pristine a-HfO2 after substitution of S for 7.5 O/nm², in-plane supercell area: 1.20 nm2 by r²SCAN+rVV10 (remark: a rebuilt layer, which a real surface needn't reach; from a provisional projection; one patch of a glass that a learned potential made; the slab may be too thin) → initial-state average ICOHP of the back bonds to O left unbroken, for surface Hf that gains 1 added S neighbours -4.88 eV, mean ICOHP of the intact Hf–O back bonds after modification, for surface Hf bonded to 1 added S -4.85 eV